## GdScSi<sub>2</sub> (010) (Amm2), 6.3 Å slab
GGA-PBE results
vacuum work function: 3.62 eV

## fluorite-type CoSi<sub>2</sub> (111) (Fm-3m), 18.4 Å slab
GGA-PBE results
vacuum work function: 5.00 eV
measured: CoSi2 (Fm-3m): work function = 4.55 eV (polycrystal)

## ReSTe (001) (F-43m), 15.3 Å slab
r²SCAN results
vacuum work function: 4.81 eV

## Al<sub>2</sub>CoRu (110) (P4/mmm), 8.2 Å slab
GGA-PBE results
vacuum work function: 4.77 eV

## AlCu (10-10) (R-3m), 6.4 Å slab
revPBE results
vacuum work function: 4.04 eV

## PtSSe, As<sub>S</sub> in a sheet, 25% As doping
r²SCAN results
remark: doubtful
vacuum work function: 5.93 eV

## ordered Mg<sub>0.25</sub>Cd<sub>0.75</sub>O (010) (Amm2), 4.3 Å slab
optB88-vdW results
vacuum work function: 5.51 eV

## TiGeSi (C2/c), (001) surface, 4.3 Å film
r²SCAN results
vacuum work function: 3.82 eV

## HfTe2 (P-3m1), sheet, 5 layers
RPBE results
vacuum work function: 4.64 eV

## Fe<sub>3</sub>Re (10-10) (P6<sub>3</sub>/mmc), 8.7 Å slab
GGA-PBEsol results
remark: doubtful
vacuum work function: 4.83 eV

## ordered Sc<sub>0.8</sub>In<sub>0.2</sub>N (100) (C2/m), 13.8 Å slab
r²SCAN+D3(BJ) results
vacuum work function: 3.30 eV

## GeNiPt (100) (I-4m2), 5.8 Å slab
GGA-PBE results
vacuum work function: 4.75 eV

## NiSi2 (Fm-3m), (111) surface, 12.6 Å film
GGA-PBE results
vacuum work function: 4.59 eV
measured: NiSi2 (Fm-3m): work function = 5.03 eV

## MnPV (100) (P4/nmm), 8.7 Å slab
GGA-PBE results
remark: doubtful
vacuum work function: 4.34 eV

## AlNi, (110) slab, around 12 angstroms thick, outermost aluminum swapped out for platinum
vdW-DF results
vacuum work function: 4.92 eV

## Se<sub>2</sub>Ti, 2D sheet
r²SCAN results
vacuum work function: 5.45 eV

## Ag (100) (C2/m), 10.3 Å slab
GGA-PBE results
vacuum work function: 4.21 eV
measured: Ag (Fm-3m): work function = 4.6 eV ((100) face)

## AuBi<sub>2</sub> (111) (Fm-3m), 12.3 Å slab
GGA-PBEsol results
vacuum work function: 4.11 eV

## MoPt2-type Pt<sub>2</sub>V (001) (Immm), 8.4 Å slab
r²SCAN+rVV10 results
vacuum work function: 5.27 eV

## MoNb<sub>2</sub>S<sub>10</sub>W<sub>2</sub> (Cm), 2D sheet, 2 ML
r²SCAN+D3(BJ)-ATM results
vacuum work function: 6.03 eV

## Ca<sub>2</sub>N (11-20) (R-3m), 3.6 Å slab
WC results
remark: doubtful
vacuum work function: 2.09 eV
measured: Ca2N (R-3m): work function = 2.6 eV (plane perpendicular to the anionic electron layer)

## B<sub>2</sub>InMn<sub>2</sub> (100) (Cmmm), 8.6 Å slab
rev-vdW-DF2 results
remark: doubtful
vacuum work function: 4.58 eV

## iridarsenite (As<sub>2</sub>Ir), (001) slab, 8.5 Å slab
GGA-PBEsol results
vacuum work function: 4.90 eV

## Co, (001) slab, around 10 angstroms thick, outermost cobalt swapped out for platinum
rVV10 results
vacuum work function: 5.61 eV